Simulation summary

DFT (PBEsol) run on ZrSiC2(11-20) surface (P6_3mc), 6.6 Å thick layer (remark: doubtful: the cells may differ in a second way, such as a distortion that only some of them made, so their differences needn't come from the stated change) finished: γ_surf = 1.32 J/m^2
vdW-DF-cx run on tetragonal IrV(110) surface, 5.8 Å thick layer (remark: doubtful: it includes the strain energy of another functional's geometry) finished: γ_surf = 3.70 J/m^2
DFT (PBEsol) run on CsCdBr3(10-10) surface (P6_3/mmc), 19.8 Å thick layer finished: γ_surf = 0.08 J/m^2
PET-MAD-S 1.6+D3(BJ) (machine-learned potential) run on Ga3AlPAs3 (R3m), (11-20) surface, 9.9 Å film finished: γ_surf = 0.91 J/m^2
PET-OMAD-S (machine-learned potential) run on LaNiSi(110) surface (I4_1md), 7.4 Å thick layer finished: γ_surf = 0.99 J/m^2
DFT (PBEsol) run on RuPdZnPb (P4mm), (110) surface, 6.8 Å film finished: γ_surf = 1.01 J/m^2
PET-OMat-S (machine-learned potential) run on AlWMo(100) surface (I4mm), 8.1 Å thick layer finished: γ_surf = 2.77 J/m^2
PET-OMat-S (machine-learned potential) run on ordered Zr0.5Ti0.5Si(100) surface (Pmn2_1), 3.7 Å thick layer finished: γ_surf = 1.85 J/m^2
r2SCAN meta-GGA run on Th2CoN3(100) surface (Immm), 5.3 Å thick layer (remark: doubtful: it includes the strain energy of another functional's geometry) finished: γ_surf = 2.45 J/m^2
PBE+D3(BJ) run on Hg5SeTe4 (Cm), (010) surface, 4.6 Å film (remark: doubtful: it includes the strain energy of another functional's geometry) finished: γ_surf = 0.26 J/m^2
DFT (PBE) run on ZrNbC2(11-20) surface (R-3m), 9.7 Å thick layer finished: γ_surf = 3.12 J/m^2
PBEsol+U run on TiIrO4 (Cmmm), (010) surface, 12.9 Å film (remark: doubtful: it includes the strain energy of another functional's geometry) finished: γ_surf = 1.04 J/m^2
PET-OMat-S (machine-learned potential) run on Nb4C3 (R-3m), (11-20) surface, 7.8 Å film finished: γ_surf = 2.83 J/m^2
DFT (PBE) run on thortveitite-type In2Si2O7(110) surface, 5.2 Å thick layer (remark: doubtful: it includes the strain energy of another functional's geometry) finished: γ_surf = 0.76 J/m^2
DFT (PBEsol) run on HfTaCrN3(010) surface (Imm2), 4.4 Å thick layer finished: γ_surf = 1.21 J/m^2
DFT (PBEsol) run on IrCu2Al3(010) surface (Cmmm), 18.8 Å thick layer finished: γ_surf = 1.39 J/m^2
r2SCAN meta-GGA run on ordered PbS0.2Se0.4Te0.4(11-20) surface (R3m), 4.4 Å thick layer finished: γ_surf = 0.21 J/m^2
r2SCAN meta-GGA run on nickeline (NiAs) (P63/mmc), (11-20) surface, 3.6 Å film (remark: doubtful: it includes the strain energy of another functional's geometry) finished: γ_surf = 0.65 J/m^2
BLYP run on Pt3Au2Ag(010) surface (Amm2), 4.2 Å thick layer (remark: doubtful: it includes the strain energy of another functional's geometry) finished: γ_surf = 1.01 J/m^2
PBE+D4 run on BaCd2P2 (P-3m1), (10-11) surface, 3.4 Å film (remark: doubtful: it includes the strain energy of another functional's geometry) finished: γ_surf = 0.59 J/m^2
r2SCAN+D3(BJ) run on In2AlAsSb2(010) surface (Imm2), 19.8 Å thick layer (remark: doubtful: it includes the strain energy of another functional's geometry) finished: γ_surf = 0.58 J/m^2
DFT (PBE) run on InGaSe3(11-20) surface (R3c), 13.6 Å thick layer finished: γ_surf = -0.19 J/m^2
PBE+D4 run on zinc-blende AlSb(110) surface, 4.4 Å thick layer (remark: doubtful: it includes the strain energy of another functional's geometry) finished: γ_surf = 0.65 J/m^2
DFT (PBE) run on VWN2(100) surface (Imm2), 7.1 Å thick layer finished: γ_surf = 2.56 J/m^2